In7PSb6 (space group I-4m2, no. 119) was studied in r2SCAN, where its formation energy equals -0.23 eV/atom.
Within PBEsol, Y2VPt3 (space group R-3m, no. 166) is found to have a formation energy of -0.91 eV/atom.
Within PBEsol, Sr2HgMoO6 (space group I4/m, no. 87) is found to have a formation energy of -2.13 eV/atom.
TiPdCoGa (space group F-43m, no. 216) was studied in MACE-MPA-0 (machine-learned potential), where its formation energy equals -0.53 eV/atom.
W2CGe (space group R3m, no. 160) was studied in r2SCAN, where its formation energy equals 0.23 eV/atom.
TiIrRhGa (space group F-43m, no. 216) was studied in RPA@r2SCAN, where its formation energy equals -0.82 eV/atom.
Within LDA, RhCu2Al4 (space group Cmmm, no. 65) is found to have a formation energy of -0.48 eV/atom.
Within r2SCAN, CdRhPdZn (space group F-43m, no. 216) is found to have a formation energy of -0.38 eV/atom.
Within PBEsol, Sc5GaN6 (space group P2/m, no. 10) is found to have a formation energy of -1.72 eV/atom.
Within PET-OMAD-S (machine-learned potential), MgZn2SeTe2 (space group P3m1, no. 156) is found to have a formation energy of -0.59 eV/atom.
Within HSE06, MgPd2As (space group Fm-3m, no. 225) (remark: doubtful: it includes the strain energy of another functional's geometry) is found to have a formation energy of -0.67 eV/atom.
Within PET-OMat-S (machine-learned potential), PdNiGa (space group P4/nmm) is found to have a formation energy of -0.44 eV/atom.
Rb2Sb2STeSe2 (space group P1, no. 1) was studied in LDA (remark: doubtful: it includes the strain energy of another functional's geometry), where its formation energy equals -0.61 eV/atom.
Pt2CoIn (space group P4/mmm) was studied in PBEsol, where its formation energy equals -0.18 eV/atom.
Ir2Co4AlGa5 (space group I4/mmm, no. 139) was studied in PBEsol, where its formation energy equals -0.40 eV/atom.
Within PET-OMAD-S (machine-learned potential), Zr2AuB2 (space group Cmmm) is found to have a formation energy of -0.85 eV/atom.
ScCuSe2 (space group C2/m, no. 12) was studied in MS1 (remark: doubtful: it includes the strain energy of another functional's geometry), where its formation energy equals -1.16 eV/atom.
Within MS0, CaZrCu2 (space group P4/mmm) is found to have a formation energy of -0.09 eV/atom.
Sb3GaSe2S2Te2 (space group Cm) was studied in r2SCAN+D3(BJ)+SOC (remark: doubtful: it includes the strain energy of another functional's geometry), where its formation energy equals -0.30 eV/atom.
Within PBEsol, Ba2HfMnO6 (space group Fm-3m) (remark: not the ground state) is found to have a formation energy of -2.88 eV/atom.
Within MACE-MPA-0 (machine-learned potential), CsInS2 (space group I-4m2, no. 119) is found to have a formation energy of -0.92 eV/atom.
Within TM, Y3Ga2InN6 (space group C2/m, no. 12) is found to have a formation energy of -0.85 eV/atom.
Ba4SeTe3 (space group Cmmm, no. 65) was studied in WC, where its formation energy equals -1.84 eV/atom.
BaCaSn (space group Pnma, no. 62) was studied in WC (remark: doubtful: it includes the strain energy of another functional's geometry), where its formation energy equals -0.72 eV/atom.